Computed values

HSE06 hybrid DFT predicts that a nearest-neighbor Va<sub>O</sub>–Li<sub>Zn</sub> pair in ZnO (charge 0, spin 1/2, about Cs symmetry, nucleus: Li with 3 O at 1.88 Å, part of the defect, 3.56 Å from the atom with the most spin) (remark: this charge is never the stable one) has an a<sub>iso</sub>(⁷Li) of 1.76 MHz, an anisotropic ⁷Li hyperfine constant b (A∥ = a + 2b) of 1.01 MHz, a C<sub>Q</sub>(⁷Li) of -0.41 MHz, a η of 0.11, a spin density integrated over the atom's Voronoi cell of 0.050 electrons and a N<sub>p</sub>↑ − N<sub>p</sub>↓ in the atom's PAW sphere of 0.001 electrons.
PBEsol on HSE06 geometries predicts that a nearest-neighbor P<sub>N</sub>–Li<sub>Ga</sub> pair in GaN (charge +1, spin 1/2, about C1 symmetry, nucleus: Li with 3 N at 1.88 to 2.00 Å, 1 P at 2.28 Å and 3 Ga at 2.49 to 2.72 Å, part of the defect, 2.28 Å from the atom with the most spin) (remark: this charge is never the stable one) has an a<sub>iso</sub>(⁷Li) of 13.9 MHz, an anisotropic ⁷Li hyperfine constant b (A∥ = a + 2b) of 0.83 MHz, a C<sub>Q</sub>(⁷Li) of -0.39 MHz and a spin density integrated over the atom's Voronoi cell of 0.021 electrons.
r2SCAN on HSE06 geometries predicts that the Li<sub>Mg</sub> defect in MgO (charge +1, spin 1, about Cs symmetry, nucleus: Li with 6 O at 1.96 to 2.31 Å, part of the defect, 2.31 Å from the atom with the most spin) (remark: HSE06, which gave the structure, may spread the hole too far) has an a<sub>iso</sub>(⁷Li) of -3.02 MHz, an anisotropic ⁷Li hyperfine constant b (A∥ = a + 2b) of 0.38 MHz, a C<sub>Q</sub>(⁷Li) of -0.07 MHz and a spin density integrated over the atom's Voronoi cell of -0.003 electrons.
PBEsol on HSE06 geometries gives a nearest-neighbor Ti<sub>Al</sub>–Li<sub>Al</sub> pair in AlN (charge +1, spin 1, about C1 symmetry, nucleus: Li with 4 N at 1.91 to 2.28 Å, part of the defect, 2.16 Å from the atom with the most spin) (remark: the ground state is unsure) an a<sub>iso</sub>(⁷Li) of -5.86 MHz, an anisotropic ⁷Li hyperfine constant b (A∥ = a + 2b) of -1.18 MHz, a C<sub>Q</sub>(⁷Li) of 0.27 MHz and a spin density integrated over the atom's Voronoi cell of 0.065 electrons.
PBEsol on HSE06 geometries predicts that a nearest-neighbor Li<sub>i</sub>–Zn<sub>Ga</sub> pair in monoclinic Ga<sub>2</sub>O<sub>3</sub> (charge +2, spin 1, on the Ga site with 4 O at a mean 1.84 Å, about Cs symmetry, nucleus: Li with 4 O at 1.87 to 1.97 Å, 1 Zn at 2.50 Å and 1 Ga at 2.51 Å, part of the defect, 1.89 Å from the atom with the most spin) has an a<sub>iso</sub>(⁷Li) of -1.27 MHz, an anisotropic ⁷Li hyperfine constant b (A∥ = a + 2b) of 1.68 MHz, a C<sub>Q</sub>(⁷Li) of 0.14 MHz and a spin density integrated over the atom's Voronoi cell of 0.004 electrons.
HSE06 hybrid DFT gives a nearest-neighbor Li<sub>i</sub>–In<sub>Hf</sub> pair in monoclinic HfO<sub>2</sub> (charge +1, spin 1/2, about C1 symmetry, nucleus: Li with 5 O at 1.84 to 2.13 Å, 1 In at 2.36 Å and 1 Hf at 2.62 Å, part of the defect, 6.38 Å from the atom with the most spin) an a<sub>iso</sub>(⁷Li) of -0.14 MHz, an anisotropic ⁷Li hyperfine constant b (A∥ = a + 2b) of 0.29 MHz, a C<sub>Q</sub>(⁷Li) of -0.28 MHz, a η of 0.76 and a spin density integrated over the atom's Voronoi cell of 0.000 electrons.
PBEsol on HSE06 geometries predicts that a nearest-neighbor W<sub>In</sub>–Li<sub>Zn</sub> pair in ZnGaInO<sub>4</sub> in P2/m, #10 (Ga and Zn ordered in rows, charge +1, spin 1/2, on the In site with 6 O at a mean 2.19 Å, about C1 symmetry, nucleus: Li with 5 O at 1.93 to 2.23 Å, part of the defect, 3.62 Å from the atom with the most spin) (remark: sensitive to the k-mesh) has an a<sub>iso</sub>(⁷Li) of -0.11 MHz, an anisotropic ⁷Li hyperfine constant b (A∥ = a + 2b) of 0.50 MHz, a C<sub>Q</sub>(⁷Li) of -0.12 MHz and a spin density integrated over the atom's Voronoi cell of 0.000 electrons.